DFT results

trigonal HgMg$_3$S$_3$Se (space group P3m1); DFT-PBE; CBM effective mass: 0.15 m_e
chalcopyrite MgSiP2 (space group I-42d), +0.8% uniaxial strain along [001]; SCAN; CBM effective mass: 0.35 m_e
rock-salt CsF (space group Fm-3m), at 4 GPa; DFT-PBEsol; CBM effective mass: 0.55 m_e
Al4P3As (space group Pm), +1.5% biaxial strain in the (100) plane; DFT-PBEsol; CBM effective mass: 0.33 m_e
monoclinic Ge$_4$S$_2$SeTe (space group Pm), ε$_{biax}$ = +3% in the (001) plane, all other strains zero; rev-vdW-DF2; CBM effective mass: 0.26 m_e
LiCuS (space group F-43m); r2SCAN+D3(BJ); CBM effective mass: 0.25 m_e
C2GaV (space group P3m1), uniaxially strained by -2.25% along [0001]; DFT-PBE; CBM effective mass: 4.29 m_e
monoclinic Sc$_2$Y$_3$AlN$_6$ (space group P2/m); DFT-PBE (remark: doubtful: the gap is so narrow that the bands may be inverted); CBM effective mass: 0.24 m_e
tetragonal Ge$_5$SiN$_8$ (space group I$\bar{4}$); DFT-PBEsol; CBM effective mass: 0.24 m_e
tetragonal MgTiO$_3$ (space group P4mm); mBJ (remark: doubtful); CBM effective mass: 1.33 m_e
hexagonal InGaS$_2$ (space group P$\bar{6}$m2); vdW-DF-cx; CBM effective mass: 0.16 m_e
AlSb, (111)-plane biaxial strain: +3%; r2SCAN+SOC; CBM effective mass: 0.17 m_e; vs observed: unstrained AlSb (zincblende, F-43m): electron mass = 0.4 m_e
monoclinic Tl$_3$AsSe$_2$S (space group Cm), under uniaxial strain of +0.8% in the [001] direction; DFT-PBEsol; CBM effective mass: 0.34 m_e
antifluorite K2Se (space group Fm-3m); DFT-PBEsol; CBM effective mass: 0.32 m_e
BaSrZn2O2S2 (space group Amm2); r2SCAN+rVV10; CBM effective mass: 0.43 m_e
orthorhombic Sn$_2$SiGeO$_8$ (space group Pmmm), +1% strain along the [100] axis, no transverse cell relaxation; r2SCAN+D3(BJ); CBM effective mass: 0.24 m_e